Computed values

film of gold(111) on hafnium diselenide (0001)
functional: r²SCAN+rVV10 with HSE06 band edges
remark: this method failed a lab check: a barrier's change between two metals on one substrate
n-type SBH: 0.205 eV
p-type SBH: 0.794 eV

film of TbHg(110) on barium fluoride (111), coincidence cell 2
functional: r²SCAN+rVV10 with HSE06 band edges
remark: this method failed a lab check: a barrier's change between two metals on one substrate; 4f levels left out
n-type SBH: 2.06 eV
p-type SBH: 6.78 eV

film of molybdenum mononitride (10-10) on gallium phosphide (110)
functional: r²SCAN+rVV10 with HSE06 band edges
remark: this method failed a lab check: a barrier's change between two metals on one substrate
n-type SBH: 0.883 eV
p-type SBH: 1.33 eV

film of nickel monosilicide (001) on Na3OCl(100)
functional: r²SCAN+rVV10 with HSE06 band edges
remark: this method failed a lab check: a barrier's change between two metals on one substrate
n-type SBH: 0.532 eV
p-type SBH: 3.13 eV

film of tungsten mononitride (0001) on rhombohedral molybdenum disulfide (0001)
functional: r²SCAN+rVV10 with HSE06 band edges
remark: this method failed a lab check: a barrier's change between two metals on one substrate
n-type SBH: 0.995 eV
p-type SBH: 0.416 eV

film of ScNi2(110) on lanthanum yttrium oxide (100)
functional: r²SCAN+rVV10 with HSE06 band edges
remark: this method failed a lab check: a barrier's change between two metals on one substrate
n-type SBH: 2.39 eV
p-type SBH: 3.97 eV

film of BaMoO3(100) on potassium magnesium fluoride (100), coincidence cell 2
functional: r²SCAN+rVV10 with HSE06 band edges
remark: this method failed a lab check: a barrier's change between two metals on one substrate
n-type SBH: 3.24 eV
p-type SBH: 6.56 eV

film of TiRu(110) on sodium fluoride (100)
functional: r²SCAN+rVV10 with HSE06 band edges
remark: this method failed a lab check: a barrier's change between two metals on one substrate
n-type SBH: 2.16 eV
p-type SBH: 6.68 eV

film of gold(100) on barium zirconate (100)
functional: r²SCAN+rVV10 with HSE06 band edges
remark: this method failed a lab check: a barrier's change between two metals on one substrate
n-type SBH: 1.98 eV
p-type SBH: 2.70 eV

amorphous Nb0.9Zr0.1O2.45 on 4H-SiC
functional: r²SCAN with hybrid band edges
remark: a learned potential made the glass; this method failed a lab check: barrier for electrons
ΔEc (Nb0.9Zr0.1O2.45 relative to 4H-SiC): -0.155 eV

film of rhenium(0001) on boron arsenide (110)
functional: r²SCAN+rVV10 with HSE06 band edges
remark: this method failed a lab check: a barrier's change between two metals on one substrate
n-type SBH: 1.06 eV
p-type SBH: 0.689 eV

film of tin(101) on KPrO2(10-14), coincidence cell 3
functional: r²SCAN+rVV10 with HSE06 band edges
remark: this method failed a lab check: a barrier's change between two metals on one substrate; 4f levels left out
n-type SBH: 2.33 eV
p-type SBH: 2.70 eV

film of tantalum disilicide (10-11) on cubic gallium nitride (110)
functional: r²SCAN+rVV10 with HSE06 band edges
remark: this method failed a lab check: a barrier's change between two metals on one substrate
n-type SBH: 1.05 eV
p-type SBH: 1.95 eV

Pt on InGaAs2(001)
functional: r²SCAN with HSE06 band edges
remark: this method failed a lab check: a barrier's change between two contacts on one III–V crystal; this method failed a lab check: a barrier's change between two nitrides or other such compounds on Si or Ge
n-type SBH: -0.0406 eV
p-type SBH: 0.559 eV

film of rhenium(10-10) on dysprosium chloride (010)
functional: r²SCAN+rVV10 with HSE06 band edges
remark: this method failed a lab check: a barrier's change between two metals on one substrate; 4f levels left out
n-type SBH: 0.468 eV
p-type SBH: 4.32 eV

film of yttrium tetraboride (100) on SrZnF4(112)
functional: r²SCAN+rVV10 with HSE06 band edges
remark: this method failed a lab check: a barrier's change between two metals on one substrate
n-type SBH: 1.46 eV
p-type SBH: 6.20 eV

film of scandium arsenide (100) on tetragonal germanium dioxide (100)
functional: r²SCAN+rVV10 with HSE06 band edges
remark: this method failed a lab check: a barrier's change between two metals on one substrate
n-type SBH: 0.676 eV
p-type SBH: 3.07 eV

zirconium carbide (100)–ML α-In2Se3 (octahedral indium down) interface
functional: r²SCAN+rVV10 with HSE06 band edges
remark: this method failed a lab check: a barrier's change between two contacts, against spectra
n-type SBH: -0.522 eV
p-type SBH: 2.06 eV

interface between osmium(0001) and Zr-terminated calcium zirconate (010)
functional: r²SCAN+rVV10 with HSE06 band edges
n-type SBH: 2.51 eV

film of LaCuO3(10-14) on strontium titanate (110)
functional: r²SCAN+rVV10 with HSE06 band edges
remark: this method failed a lab check: a barrier's change between two metals on one substrate
n-type SBH: 1.86 eV
p-type SBH: 1.47 eV

film of silver(111) on trigonal silicon nitride (10-10)
functional: r²SCAN+rVV10 with HSE06 band edges
remark: this method failed a lab check: a barrier's change between two metals on one substrate
n-type SBH: 4.54 eV
p-type SBH: 1.60 eV

film of niobium phosphide (001) on calcium oxide (100)
functional: r²SCAN+rVV10 with HSE06 band edges
remark: this method failed a lab check: a barrier's change between two metals on one substrate
n-type SBH: 1.62 eV
p-type SBH: 3.69 eV

film of neodymium monoselenide (100) on silver thiophosphate (100)
functional: r²SCAN+rVV10 with HSE06 band edges
remark: this method failed a lab check: a barrier's change between two metals on one substrate; 4f levels left out
n-type SBH: 0.354 eV
p-type SBH: 1.94 eV

Pm-3m ErMg(110) on P4mm PbTiO3(100)
functional: r²SCAN+rVV10 with HSE06 band edges
remark: this method failed a lab check: a barrier's change between two metals on one substrate; 4f levels left out
n-type SBH: 0.145 eV
p-type SBH: 2.71 eV

Ru(0001) on CuAlO2(01−12) (delafossite structure)
functional: r²SCAN+rVV10 with HSE06 band edges
n-type SBH: 1.73 eV

film of TmMg(110) on AlInN2(100) [wurtzite (11-20)]
functional: r²SCAN+rVV10 with HSE06 band edges
remark: this method failed a lab check: a barrier's change between two metals on one substrate; 4f levels left out
n-type SBH: 0.203 eV
p-type SBH: 2.31 eV

InAlAs2(001) with an iridium monosilicide overlayer
functional: r²SCAN with HSE06 band edges
remark: this method failed a lab check: a barrier's change between two contacts on one III–V crystal; this method failed a lab check: a barrier's change between two nitrides or other such compounds on Si or Ge
n-type SBH: 0.523 eV
p-type SBH: 0.837 eV

film of Ta5N6(10-10) on Ca3VN3(100)
functional: r²SCAN+rVV10 with HSE06 band edges
remark: this method failed a lab check: a barrier's change between two metals on one substrate
n-type SBH: 1.30 eV
p-type SBH: 0.611 eV

silicon(111) with a niobium digermanide overlayer
functional: r²SCAN with HSE06 band edges
n-type SBH: 0.536 eV
p-type SBH: 0.583 eV

Cd2SeTe(001) with a dysprosium overlayer
functional: r²SCAN with HSE06 band edges
remark: this method failed a lab check: a barrier's change between two contacts on one III–V crystal; this method failed a lab check: a barrier's change between two nitrides or other such compounds on Si or Ge; 4f levels left out
n-type SBH: -0.308 eV
p-type SBH: 1.40 eV

film of protactinium nitride (111) on cuprous oxide (111)
functional: r²SCAN+rVV10 with HSE06 band edges
remark: this method failed a lab check: a barrier's change between two metals on one substrate
n-type SBH: 0.538 eV
p-type SBH: 1.41 eV

film of beryllium(0001) on disilicon dinitride oxide (010)
functional: r²SCAN+rVV10 with HSE06 band edges
remark: this method failed a lab check: a barrier's change between two metals on one substrate
n-type SBH: 3.47 eV
p-type SBH: 3.18 eV